## ordered Mg0.125Zn0.875Se in F-43m, cubic, interstitial Fe atom (Fe_i), an ordered alloy
HSE06 hybrid DFT results
remark: a lower state may be missing; this method missed its lab check on levels
zero phonon line (hole capture at charge +1): 1.29 eV
relaxation energy (hole capture at charge +1): 0.64 eV
mean phonon energy (hole capture at charge +1): 21 meV
lower bound on the Huang Rhys factor (hole capture at charge +1): 29.8
classical barrier to nonradiative capture (hole capture at charge +1): 0.17 eV
emission peak if radiative (hole capture at charge +1): 0.65 eV

## ordered Ga$_{0.75}$Al$_{0.25}$P in P-43m, bismuth at the aluminum position, atomically ordered alloy
r2SCAN with HSE06 band edges results
zero phonon line (hole capture at charge 0): 1.20 eV
relaxation energy (hole capture at charge 0): 0.12 eV
emission width at 300 K (hole capture at charge 0): 0.19 eV

## ordered ZnSe0.25S0.75 in P-43m, cubic, interstitial Ni atom (Ni_i), an ordered alloy
DD-RSH-CAM results
remark: a lower state may be missing; this method missed its lab check on levels
zero phonon line (electron capture at charge +2): 1.93 eV
relaxation energy (electron capture at charge +2): 0.44 eV
emission peak if radiative (electron capture at charge +2): 1.49 eV
emission width at 300 K (electron capture at charge +2): 0.37 eV

## zinc-blende boron phosphide in F-43m, cubic, substitutional Nb on the B site (Nb_B)
DD-RSH-CAM results
remark: a charge may not be stable
zero phonon line (electron capture at charge +1): 1.33 eV

## ordered Mg0.5Zn0.5Se in P-4m2, tetragonal, substitutional Li on the Zn site (Li_Zn), an ordered alloy
r2SCAN+rVV10 with HSE06 band edges + a polaron self-interaction correction results
remark: this method missed its lab check on levels
zero phonon line (electron capture at charge 0): 2.41 eV
relaxation energy (electron capture at charge 0): 0.57 eV
mean phonon energy (electron capture at charge 0): 27 meV
lower bound on the Huang Rhys factor (electron capture at charge 0): 21.4
classical barrier to nonradiative capture (electron capture at charge 0): 1.47 eV
emission width at 300 K (electron capture at charge 0): 0.42 eV

## alpha-MoO3 in Pnma, interstitial Cu
HSE06 hybrid DFT results
remark: a lower state may be missing; a less sure level; this method missed its lab check on levels
zero phonon line (hole capture at charge +1): 2.28 eV
relaxation energy (hole capture at charge +1): 1.08 eV
mean phonon energy (hole capture at charge +1): 68 meV
classical barrier to nonradiative capture (hole capture at charge +1): 0.33 eV
emission peak if radiative (hole capture at charge +1): 1.20 eV
emission width at 300 K (hole capture at charge +1): 0.69 eV

## luzonite Ga0.75Al0.25As, interstitial N atom (N_i), an ordered alloy
HSE06 hybrid DFT results
remark: a lower state may be missing; this method missed its lab check on levels
zero phonon line (electron capture at charge 0): 0.86 eV
relaxation energy (electron capture at charge 0): 0.54 eV
mean phonon energy (electron capture at charge 0): 29 meV
lower bound on the Huang Rhys factor (electron capture at charge 0): 18.5
classical barrier to nonradiative capture (electron capture at charge 0): 0.05 eV

## YAG (yttrium aluminum garnet) in Ia-3d, cubic, substitutional Se on the O site (Se_O)
r2SCAN with HSE06 band edges results
remark: a charge may not be stable
zero phonon line (electron capture at charge +1): 4.03 eV
relaxation energy (electron capture at charge +1): 1.20 eV
mean phonon energy (electron capture at charge +1): 64 meV
lower bound on the Huang Rhys factor (electron capture at charge +1): 18.7
classical barrier to nonradiative capture (electron capture at charge +1): 1.67 eV
emission width at 300 K (electron capture at charge +1): 0.71 eV

## silicon carbodiimide nitride in Aea2, orthorhombic, substitutional Bi on the C site (Bi_C)
r2SCAN with HSE06 band edges + a polaron self-interaction correction results
remark: this method missed its lab check on levels
zero phonon line (electron capture at charge 0): 3.22 eV
relaxation energy (electron capture at charge 0): 0.60 eV
mean phonon energy (electron capture at charge 0): 90 meV
lower bound on the Huang Rhys factor (electron capture at charge 0): 6.7
classical barrier to nonradiative capture (electron capture at charge 0): 2.87 eV
emission width at 300 K (electron capture at charge 0): 0.56 eV

## GaAl7N8 in Cm, Pd on Al's site, an ordered alloy, on the 2a site with 4 N neighbours at a mean 1.90 Å
HSE06 hybrid DFT results
zero phonon line (electron capture at charge 0): 2.83 eV
relaxation energy (electron capture at charge 0): 0.56 eV
mean phonon energy (electron capture at charge 0): 85 meV
lower bound on the Huang Rhys factor (electron capture at charge 0): 6.7
classical barrier to nonradiative capture (electron capture at charge 0): 2.28 eV
emission peak if radiative (electron capture at charge 0): 2.26 eV

## hexagonal germania, substitutional Be on the Ge site (Be_Ge)
DD-RSH-CAM results
zero phonon line (electron capture at charge 0): 4.35 eV
relaxation energy (electron capture at charge 0): 1.52 eV
mean phonon energy (electron capture at charge 0): 71 meV
lower bound on the Huang Rhys factor (electron capture at charge 0): 21.5
classical barrier to nonradiative capture (electron capture at charge 0): 1.31 eV
emission peak if radiative (electron capture at charge 0): 2.83 eV

## ZrSiO4 in I41/amd, Li on Zr's site
r2SCAN with HSE06 band edges + a polaron self-interaction correction results
remark: an unsure finite-size correction; a charge may not be stable
zero phonon line (electron capture at charge -2): 4.46 eV
relaxation energy (electron capture at charge -2): 1.25 eV
mean phonon energy (electron capture at charge -2): 81 meV
lower bound on the Huang Rhys factor (electron capture at charge -2): 15.4
classical barrier to nonradiative capture (electron capture at charge -2): 2.05 eV
emission width at 300 K (electron capture at charge -2): 0.78 eV

## ordered Ga0.25Al0.75P in P-43m, cubic, interstitial Mo atom (Mo_i), an ordered alloy
DD-RSH-CAM results
remark: a lower state may be missing; this method missed its lab check on levels
zero phonon line (hole capture at charge 0): 1.28 eV
relaxation energy (hole capture at charge 0): 0.16 eV
mean phonon energy (hole capture at charge 0): 45 meV
lower bound on the Huang Rhys factor (hole capture at charge 0): 3.7
classical barrier to nonradiative capture (hole capture at charge 0): 1.89 eV
emission peak if radiative (hole capture at charge 0): 1.12 eV

## ordered In0.5Al0.5P in P-4m2, tetragonal, substitutional Ru on the In site (Ru_In)
r2SCAN with HSE06 band edges results
zero phonon line (electron capture at charge +1): 1.33 eV
relaxation energy (electron capture at charge +1): 0.23 eV
mean phonon energy (electron capture at charge +1): 34 meV
lower bound on the Huang Rhys factor (electron capture at charge +1): 6.6
classical barrier to nonradiative capture (electron capture at charge +1): 1.35 eV
emission width at 300 K (electron capture at charge +1): 0.27 eV

## PZO in Pbam, orthorhombic, substitutional Fe on the Pb site (Fe_Pb), on the 4g site with 4 O neighbours at a mean 2.50 Å
HSE06 hybrid DFT results
remark: this method missed its lab check on levels
zero phonon line (electron capture at charge +1): 2.32 eV
relaxation energy (electron capture at charge +1): 1.59 eV
mean phonon energy (electron capture at charge +1): 69 meV
lower bound on the Huang Rhys factor (electron capture at charge +1): 23.0
classical barrier to nonradiative capture (electron capture at charge +1): 0.08 eV

## 2H-molybdenum diselenide, substitutional Mn on the Mo site (Mn_Mo)
DD-RSH-CAM results
remark: a charge may not be stable; this method missed its lab check on levels
zero phonon line (electron capture at charge 0): 0.96 eV
relaxation energy (electron capture at charge 0): 0.11 eV
mean phonon energy (electron capture at charge 0): 25 meV
lower bound on the Huang Rhys factor (electron capture at charge 0): 4.3
classical barrier to nonradiative capture (electron capture at charge 0): 1.64 eV
emission peak if radiative (electron capture at charge 0): 0.85 eV